formula	case	theory	remark	ε(2+/3+) − E_v [eV]	E_c − ε(2+/3+) [eV]	ε(0/2+) − E_v [eV]	E_c − ε(0/2+) [eV]	ε(-/0) − E_v [eV]	E_c − ε(-/0) [eV]
corundum-type gallium oxide	interstitial N atom	DD-RSH-CAM	a lower state may be missing; the host's gap may be too wide; this method missed its lab check	3.28	2.62	3.31	2.59	4.22	1.68